Simulation summary

Q: What does DFT (r2SCAN) give for WTe2 (space group Pnma)?
A: The elastic shear modulus is 16 GPa and the Young's modulus of elasticity is 40 GPa.
Experiment gives WTe2 (Pmn21) a Young's modulus of 149.1 GPa (monolayer).

Q: What does DFT (r2SCAN) give for LiAlSi2C3 (space group Cmc21)?
A: The elastic shear modulus is 165 GPa and the Young's modulus of elasticity is 381 GPa.

Task: estimate the r2SCAN+rVV10 result for La2MgS3 (space group P-3m1, #164).
Answer: elastic shear modulus 41 GPa and Young's modulus of elasticity 105 GPa

Task: estimate the r2SCAN+D4 result for TaW2B3 (space group Cmcm, #63).
Answer: elastic shear modulus 217 GPa and Young's modulus of elasticity 538 GPa

Q: What does DFT (r2SCAN) give for KTaSb2O6 (space group P-3m1)?
A: The elastic shear modulus is 16 GPa and the Young's modulus of elasticity is 41 GPa.

Q: What does DFT (PBEsol) give for LiAl3 (space group R-3m, #166)?
A: The elastic shear modulus is 26 GPa and the Young's modulus of elasticity is 69 GPa.

Task: estimate the DFT (r2SCAN) result for Sc6GeSe5 (space group C2/m, #12).
Answer: elastic shear modulus 51 GPa and Young's modulus of elasticity 126 GPa

Q: What does DFT (r2SCAN) give for Ir3Si4 (space group Pnma)?
A: The elastic shear modulus is 109 GPa and the Young's modulus of elasticity is 281 GPa.

Task: estimate the DFT (r2SCAN) result for Li5AgB6C6 (space group R-3m, #166).
Answer: elastic shear modulus 117 GPa and Young's modulus of elasticity 282 GPa

Task: estimate the DFT (r2SCAN) result for MgBeO2 (space group I-42d, #122).
Answer: elastic shear modulus 76 GPa and Young's modulus of elasticity 197 GPa

Task: estimate the DFT (r2SCAN) result for Sr2Pd (space group Pnma, #62).
Answer: elastic shear modulus 10 GPa and Young's modulus of elasticity 26 GPa

Task: estimate the r2SCAN+rVV10 result for TlAl2As3 (space group Cmc2_1, #36).
Answer: elastic shear modulus 35 GPa and Young's modulus of elasticity 90 GPa

Task: estimate the DFT (r2SCAN) result for Ti2B2C (space group R-3m, #166).
Answer: elastic shear modulus 236 GPa and Young's modulus of elasticity 541 GPa

Q: What does r2SCAN+rVV10 give for SrPb4Se5 (space group P4/mmm, #123)?
A: The elastic shear modulus is 29 GPa and the Young's modulus of elasticity is 74 GPa.

Q: What does DFT (r2SCAN) give for La3NdNi2Ti2O12 (space group P-1)?
A: The elastic shear modulus is 79 GPa and the Young's modulus of elasticity is 205 GPa.

Task: estimate the DFT (r2SCAN) result for Zn3BeS4 (space group R3m).
Answer: elastic shear modulus 40 GPa and Young's modulus of elasticity 102 GPa

Q: What does DFT (r2SCAN) give for rutile TaO2?
A: The elastic shear modulus is 115 GPa and the Young's modulus of elasticity is 302 GPa.

Task: estimate the DFT (r2SCAN) result for ScIr2Al (space group Fm-3m, #225).
Answer: elastic shear modulus 120 GPa and Young's modulus of elasticity 303 GPa

Task: estimate the r2SCAN+rVV10 result for Nb6Bi2O (space group P-4m2, #115).
Answer: elastic shear modulus 59 GPa and Young's modulus of elasticity 158 GPa

Q: What does r2SCAN+rVV10 give for Pb7Sb2F20 (space group C2/m)?
A: The elastic shear modulus is 21 GPa and the Young's modulus of elasticity is 56 GPa.

Task: estimate the DFT (r2SCAN) result for CoNi3Be5 (space group P-31m, #162).
Answer: elastic shear modulus 114 GPa and Young's modulus of elasticity 284 GPa

Task: estimate the r2SCAN+rVV10 result for Mg2AlSbN4 (space group I-4, #82).
Answer: elastic shear modulus 77 GPa and Young's modulus of elasticity 197 GPa

Q: What does DFT (r2SCAN) give for Ni4GeSi3 (space group Pm, #6)?
A: The elastic shear modulus is 86 GPa and the Young's modulus of elasticity is 221 GPa.

Task: estimate the r2SCAN+rVV10 result for half-Heusler FeTiTe.
Answer: elastic shear modulus 85 GPa and Young's modulus of elasticity 217 GPa

Q: What does DFT (r2SCAN) give for ReTcB4 (space group Pmm2, #25)?
A: The elastic shear modulus is 251 GPa and the Young's modulus of elasticity is 599 GPa.

Q: What does r2SCAN+rVV10 give for BNH (space group Cm, #8)?
A: The elastic shear modulus is 27 GPa and the Young's modulus of elasticity is 68 GPa.

Q: What does DFT (r2SCAN) give for Y3AlB (space group Pm-3m, #221)?
A: The elastic shear modulus is 38 GPa and the Young's modulus of elasticity is 94 GPa.

Task: estimate the r2SCAN+rVV10 result for Sc2Ti5Ge2N10 (space group P2/m).
Answer: elastic shear modulus 117 GPa and Young's modulus of elasticity 285 GPa

Q: What does r2SCAN+rVV10 give for BiZn4Sb7O16 (space group Pm, #6)?
A: The elastic shear modulus is 13 GPa and the Young's modulus of elasticity is 37 GPa.

Task: estimate the r2SCAN+rVV10 result for HgAl2Te4 (space group I-4).
Answer: elastic shear modulus 18 GPa and Young's modulus of elasticity 47 GPa

Q: What does DFT (r2SCAN) give for Mg2HfZr3N6 (space group P-1)?
A: The elastic shear modulus is 172 GPa and the Young's modulus of elasticity is 413 GPa.

Task: estimate the DFT (r2SCAN) result for Mg3Sn2 (space group R-3c, #167).
Answer: elastic shear modulus 18 GPa and Young's modulus of elasticity 48 GPa